DFT results

InGaZrBr6 in P-31c was studied in r2SCAN+rVV10, where its magnitude of C$_Q$(Ga) equals 2.90 MHz, its highest nuclear quadrupole resonance frequency of gallium equals 1.45 MHz, its principal EFG component V$_{zz}$ at the Zr site equals 0.126 ×10²¹ V/m², its η$_Q$(Zr) equals 0.00, its magnitude of C$_Q$(Zr) equals 0.535 MHz and its highest nuclear quadrupole resonance frequency of zirconium equals 0.160 MHz. Within r2SCAN, UNH in R$\bar{3}$m is found to have an interband contribution to ε$_2$ at 3 eV of 2.8 and an interband contribution to ε$_2$ at 5 eV of 6.3. Sr$_2$Co(BO$_3$)$_2$ in C2/m was studied in r2SCAN+U, where its K/G equals 2.26, its longitudinal elastic wave velocity (v$_l$) equals 6.17 km s⁻¹, its v$_t$ equals 3.25 km s⁻¹, its average acoustic velocity equals 3.64 km s⁻¹, its Debye characteristic temperature equals 481 K and its amorphous limit of the lattice thermal conductivity equals 1.4 W/mK. Sn$_3$PSe$_2$ in I4/mmm was studied in r2SCAN+rVV10, where its elastic stiffness C11 equals 108 GPa, its elastic stiffness C12 equals 67.3 GPa, its elastic stiffness C13 equals 15.8 GPa, its elastic stiffness C33 equals 110 GPa, its elastic stiffness C44 equals 13.1 GPa and its elastic stiffness C66 equals 50.8 GPa. AlPd₂Pr in Pnma, orthorhombic was studied in r2SCAN, where its σ$_{abs}$/V for a small spherical nanoparticle in water at λ = 400–700 nm equals 17 μm²/μm³ and its σ$_{abs}$/V for a small spherical nanoparticle in water at λ = 700–1350 nm equals 5.5 μm²/μm³. Within HSE06, C$_{13}$H$_{19}$ClGeN$_2$ in P$\bar{1}$ is found to have a calculated E$_g$ of 2.86 eV. Within r2SCAN, LaMgON in Pmc2$_1$ is found to have a distance to the convex hull of 147 meV atom⁻¹, a cohesive energy E$_c$ of 5.42 eV/atom and a calculated density of 4.89 g/cm³. CsScTe$_2$ in R$\bar{3}$m was studied in r2SCAN+rVV10, where its volume per atom equals 35.4 Å^3/atom. Within r2SCAN, SrPbHf$_2$O$_6$ in Imm2 is found to have a m*$_h$,a of 1.7 m0, a m$_h$* along b of 1.8 m0 and a hole eff. mass (c direction) of 5.5 m0. RhIrTe4 in P2/m was studied in HSE06, where its calculated E$_g$ equals 0.00 eV. Within r2SCAN, ordered Cd$_{0.5}$Zn$_{0.5}$S in Pmc2$_1$ is found to have a m*$_h$,a of 0.51 m0, a m$_h$* along b of 1.5 m0 and a hole eff. mass (c direction) of 1.8 m0. Within r2SCAN, ordered Ba$_{0.5}$Ca$_{0.5}$GaAl in P$\bar{3}$m1 is found to have a worst-axis ρ$_{0λ}$ of 38.4 ×10⁻¹⁶ Ω m².